ordered Sn0.1Si0.9 [No. 8] was studied in BLYP (remark: doubtful: the gap is so narrow that the bands may be crossed or inverted), where its calculated band gap equals 0.04 eV.

The (100) face of monoclinic AlNbO4 [No. 12] (17.4 Å slab) was studied in PBE, where its calculated smallest direct gap equals 3.321 eV.

The (0001) surface of Ni2O3 [R-3c] (8.8 Å film) was studied in HSE06, where its largest spin moment on one atom equals 1.615 μB.

Within HSE06@PBE, ordered MoSe1.25S0.75 [No. 8] is found to have a calculated smallest direct gap of 1.857 eV.

The (001) surface of B20 CoSi [P213] (4.4 Å film) was studied in LDA (remark: doubtful: it includes the strain energy of another functional's geometry), where its surface energy equals 2.31 J/m².

Within r2SCAN+rVV10, a substitutional antimony impurity (Sb_P) in a sheet of P (substituted fraction x = 1/32) (remark: doubtful) is found to have an electron affinity of 4.37 eV.

Na4MgTe2BrCl [No. 107] was studied in PBE+D3(BJ), where its volume equals 26.1 Å³ per atom.

Within PBEsol, the (010) face of Zn2SiO4 [No. 55] (4.7 Å slab) is found to have a mean distance to the nearest neighbour of 1.819 Å, a distance between the film's outermost nuclei of 2.986 Å and a shortest distance between two atoms of 1.780 Å.

The (100) face of Zr2Au intermetallic [No. 139] (8.3 Å slab) was studied in LDA, where its density of states within about 0.2 eV of the Fermi level equals 1.071 states/eV per atom.

B1 LiH was studied in PBE, where its highest zone-centre vibration of the computed cell equals 1036 cm⁻¹.

Within PBE, GeSi3C3Sn [P3m1] is found to have a volume of 14.3 Å³ per atom.

Within PBEsol, the lithium rhodium hydride Li4RhH4 [No. 87] is found to have a density of states within about 0.4 eV of the Fermi level of 0.142 states/eV per atom.

Within PBE, a neutral Cu vacancy in CuInSn2O6 [R3] (40-atom cell) is found to have a mean outward shift of the defect site's first shell of neighbours of 0.126 Å and a largest shift of a host atom of 0.127 Å.

ordered Cd0.5Zn0.5S [No. 160] was studied in PET-OMAD-S (machine-learned potential), where its volume equals 21.9 Å³ per atom.

The (100) surface of SiO2 [Pna21] (5.1 Å film) was studied in PBEsol, where its electron affinity equals 2.85 eV. In experiments on SiO2 (amorphous), the electron affinity is 0.9 eV (298 K).

Within revTPSS, C40 MoSi2 is found to have a calculated gap between filled and empty levels of 0.090 eV.